Simulation summary

formula  space group  theory  result
tetragonal CsLa2Br4Cl  I4/mcm, no. 140  hybrid DFT (HSE06)  theoretical lowest direct bandgap 0.84 eV
rhombohedral CeLuNp2O6  R3, no. 146  DFT (r2SCAN)  magnetic moment 0.00 μB/atom
CsTc3Sb5  P6/mmm  DFT (r2SCAN)  calculated density 6.46 g/cm3; E_coh per atom 3.65 eV atom⁻¹; density of states at the Fermi level 0.49 per eV per atom
monoclinic Ba2NiIrO6  C2/m, no. 12  r2SCAN+U  V/N 13.6 A^3/atom